DFT results

## silver gallium tin oxide (AgGa16Sn7O32) in Cm, No. 8
r2SCAN meta-GGA results
density: 5.22 g/cm3
energy above the lowest-energy combination of other phases: 123 meV/atom
energy of cohesion: 4.66 eV atom⁻¹

## silver oxide (Ag32O15) in P-43m, No. 215, spin polarization neglected
r2SCAN meta-GGA results
density: 7.32 g/cm3
energy of cohesion: 3.00 eV atom⁻¹

## L21 SnVCo2, spin polarization neglected
r2SCAN meta-GGA results
density: 9.13 g/cm3
energy of cohesion: 4.21 eV atom⁻¹
density of states at the Fermi level: 2.118 per eV per atom

## AgCuIn2Sn2S8 in Imm2
r²SCAN+rVV10 results
density: 4.95 g/cm3
energy above the lowest-energy combination of other phases: 9 meV/atom
energy of cohesion: 3.74 eV atom⁻¹